Simulation summary

LDA predicts that tetragonal AlAgMg4 (I422) has an E_form of -0.08 eV/atom.
PBEsol gives Ca2MgN2 (Cc) an E_form of -0.79 eV/atom.
r2SCAN gives monoclinic Al3GaPAs3 (Pm) an E_form of -0.61 eV/atom.
MS0 predicts that HfTi2Mo (Immm) has an E_form of -0.06 eV/atom.
PBEsol gives tetragonal Mn2SrC2 (I4/mmm) (remark: doubtful: it relaxed to a cell whose proportions differ from the given one's by over 8%) an E_form of -0.15 eV/atom.
LDA gives SrPb4Se5 (Immm) (remark: doubtful: it includes the strain energy of another functional's geometry) an E_form of -0.83 eV/atom.
HSE06 predicts that hexagonal AuHf4C2S (P-6m2) has an E_form of -1.11 eV/atom.
MACE-MPA-0 (machine-learned potential) predicts that monoclinic Sn5GeS2Se2Te2 (Cm) has an E_form of -0.33 eV/atom.
r2SCAN gives monoclinic Ti4Sc2O11 (C2/m) an E_form of -3.39 eV/atom.
TPSS predicts that cubic ZnZr3 (Pm-3n) has an E_form of -0.12 eV/atom.
vdW-DF3-opt2 predicts that rhombohedral Ta2CTe2 (R-3m) has an E_form of -0.49 eV/atom.
PBEsol gives OsRuSe4 (P21/c) an E_form of -0.37 eV/atom.
optB88-vdW gives Ag2CdPbS2Se2 (Fmm2) an E_form of -0.27 eV/atom.
r2SCAN+rVV10 gives rhombohedral Zn4Mg3Se7 (R3) an E_form of -1.08 eV/atom.
optB88-vdW gives orthorhombic MgLa (Imma) an E_form of -0.10 eV/atom. When MgLa (Pm-3m) is measured, the formation enthalpy is -0.124 eV/atom (298 K).
MACE-MPA-0 (machine-learned potential) gives YAu2AgGa2 (P-3m1) an E_form of -0.52 eV/atom.
HSE06 gives orthorhombic yttrium selenide fluoride (Pnma) an E_form of -3.13 eV/atom.
HSE06 gives Ga4N2PAs (P3m1) (remark: doubtful: it includes the strain energy of another functional's geometry) an E_form of -0.21 eV/atom.
r2SCAN+D3(BJ)-ATM gives rhombohedral ZnPdCaGe (R3m) an E_form of -0.55 eV/atom.
TM predicts that orthorhombic AlZr3 (Pmmn) (remark: doubtful: it includes the strain energy of another functional's geometry) has an E_form of -0.26 eV/atom.
r2SCAN+SOC predicts that trigonal HfY2As3 (P-3m1) has an E_form of -1.60 eV/atom.
HSE06 predicts that hexagonal Rh3NaB (P6/mmm) has an E_form of -0.14 eV/atom.
PBEsol predicts that Mg4ZnO5 (I4/m) has an E_form of -2.54 eV/atom.
PET-OMat-S (machine-learned potential) predicts that KNaZnTe2 (I-4m2) has an E_form of -0.73 eV/atom.